PBEsol+DMFT gives intermetallic LiTiPtAl (P4/nmm) a max. long-lived d moment (PM state) of 0.141 Bohr magnetons, a max. instantaneous d moment of 1.636 Bohr magnetons and a quasiparticle mass enhancement factor m*/m_b of 1.155.
PBEsol+DMFT gives Ru2BiO6 (ruthenium bismuth oxide) (P-31m) a max. long-lived d moment (PM state) of 1.501 Bohr magnetons, a max. instantaneous d moment of 2.060 Bohr magnetons and a quasiparticle mass enhancement factor m*/m_b of 3.183.
PBEsol+DMFT predicts that S_B in Mn2FeB2 (manganese iron boride) (P4/mbm) (S doping level: 12.5%) has a max. long-lived d moment (PM state) of 1.730 Bohr magnetons and a max. instantaneous d moment of 2.510 Bohr magnetons.
PBEsol+DMFT gives V_Cu[0] in CuCrO2 (copper chromium oxide) (Cmcm) (periodic cell with 32 atoms) a max. long-lived d moment (PM state) of 2.889 Bohr magnetons and a max. instantaneous d moment of 3.043 Bohr magnetons.
PBEsol+DMFT gives the (111) surface of Sc2Ni6B (scandium nickel boride) (Fm-3m) (film thickness 4.3 Å) a max. long-lived d moment (PM state) of 0.030 Bohr magnetons, a max. instantaneous d moment of 0.994 Bohr magnetons and a quasiparticle mass enhancement factor m*/m_b of 1.169.
PBEsol+DMFT predicts that intermetallic TaCo4Ag (F-43m) has a max. long-lived d moment (PM state) of 0.416 Bohr magnetons and a max. instantaneous d moment of 1.489 Bohr magnetons.
PBEsol+DMFT predicts that RuGeSi (P4/nmm) has a max. long-lived d moment (PM state) of 0.085 Bohr magnetons, a max. instantaneous d moment of 1.413 Bohr magnetons and a quasiparticle mass enhancement factor m*/m_b of 1.089.
PBEsol+DMFT gives intermetallic TiNb3Mo4 (Pmmm) a max. long-lived d moment (PM state) of 0.137 Bohr magnetons and a max. instantaneous d moment of 1.766 Bohr magnetons.
PBEsol+DMFT gives V_Co[0] in FeCoP4 (iron cobalt phosphide) (P2/m) (periodic cell with 24 atoms) a max. long-lived d moment (PM state) of 0.280 Bohr magnetons and a max. instantaneous d moment of 1.601 Bohr magnetons.
PBEsol+DMFT predicts that intermetallic MnIr3 (P63/mmc) (remark: not the ground state) has a max. long-lived d moment (PM state) of 1.663 Bohr magnetons, a max. instantaneous d moment of 2.631 Bohr magnetons and a quasiparticle mass enhancement factor m*/m_b of 2.103.
PBEsol+DMFT predicts that TaMo2ReSe8 (Pmm2) has a max. long-lived d moment (PM state) of 0.149 Bohr magnetons and a max. instantaneous d moment of 1.766 Bohr magnetons.
PBEsol+DMFT gives an intermetallic MnFe5Ni6(100) slab (C2/m) (film thickness 6.1 Å) a max. long-lived d moment (PM state) of 3.041 Bohr magnetons and a max. instantaneous d moment of 3.331 Bohr magnetons.
PBEsol+DMFT gives Mn substituting for Sn in Sc3SnO (C2/m) (1 in 6) a max. long-lived d moment (PM state) of 2.241 Bohr magnetons and a max. instantaneous d moment of 2.965 Bohr magnetons.
PBEsol+DMFT gives Ga substituting for Co in CoPtF6 (R-3) (1 in 4) a max. long-lived d moment (PM state) of 2.891 Bohr magnetons and a max. instantaneous d moment of 2.914 Bohr magnetons.
PBEsol+DMFT predicts that V2Mn3Al (P4/mmm) has a max. long-lived d moment (PM state) of 1.077 Bohr magnetons, a max. instantaneous d moment of 2.287 Bohr magnetons and a quasiparticle mass enhancement factor m*/m_b of 2.057.
PBEsol+DMFT predicts that L12 Pt3Ti has a max. long-lived d moment (PM state) of 0.119 Bohr magnetons and a max. instantaneous d moment of 1.555 Bohr magnetons.
PBEsol+DMFT predicts that Mn_Pd (4-fold site) in Ge2Pd6S (P-62m) (Mn doping level: 8.33%) has a max. long-lived d moment (PM state) of 2.069 Bohr magnetons and a max. instantaneous d moment of 2.740 Bohr magnetons.
PBEsol+DMFT predicts that CaCu3Ge3O12Si (R-3) has a max. long-lived d moment (PM state) of 0.861 Bohr magnetons and a max. instantaneous d moment of 0.939 Bohr magnetons.
PBEsol+DMFT gives the (110) surface of MgSc3Fe2 (P4/mmm) (6.6 Å film) a max. long-lived d moment (PM state) of 1.330 Bohr magnetons, a max. instantaneous d moment of 2.080 Bohr magnetons and a quasiparticle mass enhancement factor m*/m_b of 2.123.
PBEsol+DMFT predicts that 6H-BaFeO3 (P63/mmc) has a max. long-lived d moment (PM state) of 4.503 Bohr magnetons and a max. instantaneous d moment of 4.557 Bohr magnetons.
PBEsol+DMFT predicts that Sn_Ta (next to 12 Co and 4 Ta) in intermetallic TiTa3Co8 (P-4m2) (1 out of 6) has a max. long-lived d moment (PM state) of 0.316 Bohr magnetons and a max. instantaneous d moment of 1.621 Bohr magnetons.
PBEsol+DMFT predicts that BaCo2S3 (barium cobalt sulfide) (Cmcm) has a max. long-lived d moment (PM state) of 0.839 Bohr magnetons and a max. instantaneous d moment of 1.671 Bohr magnetons.
PBEsol+DMFT predicts that a sheet of NiI3 (R-3) (2 layers) has a max. long-lived d moment (PM state) of 0.823 Bohr magnetons and a max. instantaneous d moment of 1.287 Bohr magnetons.
PBEsol+DMFT predicts that NiPt3O8 (nickel platinum oxide) (P-3m1) has a max. long-lived d moment (PM state) of 0.224 Bohr magnetons and a max. instantaneous d moment of 1.240 Bohr magnetons.
PBEsol+DMFT predicts that intermetallic MoPt2Ag (P4/mmm) has a max. long-lived d moment (PM state) of 0.155 Bohr magnetons, a max. instantaneous d moment of 1.783 Bohr magnetons and a quasiparticle mass enhancement factor m*/m_b of 1.073.
PBEsol+DMFT predicts that the (11-20) surface of La2FeSnO6 (lanthanum iron tin oxide) (R-3) (film thickness 8.7 Å) (remark: not the ground state) has a max. long-lived d moment (PM state) of 4.629 Bohr magnetons and a max. instantaneous d moment of 4.667 Bohr magnetons.
PBEsol+DMFT predicts that a rhombohedral perovskite LaNiO3(11-20) slab (film thickness 8.1 Å) (remark: doubtful: the cells may differ in a second way, such as a distortion that only some of them made, so their differences needn't come from the stated change) has a max. long-lived d moment (PM state) of 0.881 Bohr magnetons.
PBEsol+DMFT predicts that v_O[0] (site 3 of 3) in VAl4O7 (vanadium aluminum oxide) (Cmcm) (periodic cell with 24 atoms) has a max. long-lived d moment (PM state) of 2.960 Bohr magnetons and a max. instantaneous d moment of 3.015 Bohr magnetons.
PBEsol+DMFT predicts that Ir substituting for Rh (site 1 of 2) in Rh2CoAl4 (P4/mmm) (1 in 8) has a max. long-lived d moment (PM state) of 0.270 Bohr magnetons and a max. instantaneous d moment of 1.381 Bohr magnetons.
PBEsol+DMFT predicts that intermetallic NbRuNiAl (I-4m2) has a max. long-lived d moment (PM state) of 0.112 Bohr magnetons and a max. instantaneous d moment of 1.701 Bohr magnetons.
PBEsol+DMFT predicts that L10 CoNi has a max. long-lived d moment (PM state) of 1.027 Bohr magnetons and a max. instantaneous d moment of 1.670 Bohr magnetons.
PBEsol+DMFT gives intermetallic CoZn8 (P-62m) a max. long-lived d moment (PM state) of 0.479 Bohr magnetons, a max. instantaneous d moment of 1.356 Bohr magnetons and a quasiparticle mass enhancement factor m*/m_b of 1.585.